Computed values

* W(110) (clean surface), pyrrole adsorbed, 1.13 nm² surface unit cell: r²SCAN+rVV10 μ_cell(after adsorption) − μ_cell(before adsorption), positive for the positive end outward 0.66 e Å, adsorbate-induced work function shift -1.07 eV, zero-point correction to the adsorption energy, ΔE_ZPE -0.03 eV, harmonic-limit adsorption entropy at 250 °C, 1 bar -200 J/(mol K)
* amorphous Si2N2O with 1.7 NH2, 3.4 OH and 3.4 NH per nm², B2H6 adsorbed, 1.18 nm² cell: r²SCAN+rVV10 (remark: one patch of a glass that a learned potential made; the slab has a lower form) μ_cell(after adsorption) − μ_cell(before adsorption), positive for the positive end outward -0.04 e Å, zero-point correction to the adsorption energy, ΔE_ZPE 0.04 eV, harmonic-limit adsorption entropy at 250 °C, 1 bar -123 J/(mol K)
* aminated monoclinic HfO2(001) surface with 3.8 NH2 and 3.8 OH groups per nm² (all in bridging sites), (dimethylamino)trimethylsilane adsorbed, 1.06 nm² surface unit cell: r²SCAN+rVV10 (remark: the slab has a lower form) μ_cell(after adsorption) − μ_cell(before adsorption), positive for the positive end outward 0.13 e Å, zero-point correction to the adsorption energy, ΔE_ZPE 0.03 eV, harmonic-limit adsorption entropy at 250 °C, 1 bar -178 J/(mol K)
* amorphous SiO2 with 4.1 OH per nm², SiH3(NSi2H6) adsorbed, 1.45 nm² cell: r²SCAN+rVV10 (remark: one patch of a glass that a learned potential made; the slab has a lower form) μ_cell(after adsorption) − μ_cell(before adsorption), positive for the positive end outward -0.03 e Å, zero-point correction to the adsorption energy, ΔE_ZPE 0.05 eV, harmonic-limit adsorption entropy at 250 °C, 1 bar -177 J/(mol K)
* a-Si3N4 with an areal density of 4.3 per nm² for NH2 and 4.3 per nm² for NH, 1-hexene adsorbed, 1.16 nm² surface unit cell: r²SCAN+rVV10 (remark: one patch of a glass that a learned potential made; the slab has a lower form) μ_cell(after adsorption) − μ_cell(before adsorption), positive for the positive end outward -0.07 e Å, zero-point correction to the adsorption energy, ΔE_ZPE 0.02 eV, harmonic-limit adsorption entropy at 250 °C, 1 bar -164 J/(mol K)
* amorphous TiO2 surface with an OH density of 4.1 nm⁻², tricarbonyl(1,3-cyclohexadiene)ruthenium adsorbed, 1.46 nm² surface unit cell: r²SCAN+rVV10 (remark: one patch of a glass that a learned potential made) μ_cell(after adsorption) − μ_cell(before adsorption), positive for the positive end outward -0.13 e Å, zero-point correction to the adsorption energy, ΔE_ZPE 0.02 eV, harmonic-limit adsorption entropy at 250 °C, 1 bar -194 J/(mol K)
* Si(100)-(2×1) with H-Si-Si-H surface dimers (one H per dimer atom), PCl3 adsorbed, 1.18 nm² surface unit cell: r²SCAN+rVV10 μ_cell(after adsorption) − μ_cell(before adsorption), positive for the positive end outward -0.11 e Å, zero-point correction to the adsorption energy, ΔE_ZPE 0.01 eV, harmonic-limit adsorption entropy at 250 °C, 1 bar -148 J/(mol K)
* amorphous MoO3, OH coverage 4.1 nm⁻² (native MoOx model), tricarbonyl(1,3-cyclohexadiene)ruthenium adsorbed, 1.46 nm² surface unit cell: r²SCAN+rVV10 (remark: an electron probably moves on adsorption; one patch of a glass that a learned potential made) μ_cell(after adsorption) − μ_cell(before adsorption), positive for the positive end outward 0.22 e Å, zero-point correction to the adsorption energy, ΔE_ZPE 0.02 eV, harmonic-limit adsorption entropy at 250 °C, 1 bar -196 J/(mol K)
* amorphous Ta2O5 surface with an OH density of 4.7 nm⁻², 3-hexyne adsorbed, 1.27 nm² surface unit cell: r²SCAN+rVV10 (remark: one patch of a glass that a learned potential made; the slab has a lower form) μ_cell(after adsorption) − μ_cell(before adsorption), positive for the positive end outward -0.02 e Å, zero-point correction to the adsorption energy, ΔE_ZPE 0.04 eV, harmonic-limit adsorption entropy at 250 °C, 1 bar -171 J/(mol K)
* clean (001) surface of C54-TiSi2, (ethylcyclopentadienyl)(pyrrolyl)ruthenium adsorbed, 1.57 nm² surface unit cell: r²SCAN+rVV10 (remark: the adsorbed molecule has a nearly broken bond; the slab has a lower form) μ_cell(after adsorption) − μ_cell(before adsorption), positive for the positive end outward 0.41 e Å, adsorbate-induced work function shift -0.50 eV, zero-point correction to the adsorption energy, ΔE_ZPE -0.01 eV, harmonic-limit adsorption entropy at 250 °C, 1 bar -204 J/(mol K)
* bare Mo(110), tetrakis(tert-butoxo)hafnium adsorbed, 1.54 nm² cell: r²SCAN+rVV10 μ_cell(after adsorption) − μ_cell(before adsorption), positive for the positive end outward 1.34 e Å, adsorbate-induced work function shift -1.61 eV, zero-point correction to the adsorption energy, ΔE_ZPE -0.08 eV, harmonic-limit adsorption entropy at 250 °C, 1 bar -308 J/(mol K)
* AlN(0001) with three NH2 and one NH3 per four surface Al atoms, (cyclopentadienyl)tris(dimethylamido)hafnium adsorbed, 1.00 nm² surface unit cell: r²SCAN+rVV10 (remark: the polar slab has an unscreened field) μ_cell(after adsorption) − μ_cell(before adsorption), positive for the positive end outward 0.04 e Å, zero-point correction to the adsorption energy, ΔE_ZPE 0.03 eV, harmonic-limit adsorption entropy at 250 °C, 1 bar -216 J/(mol K)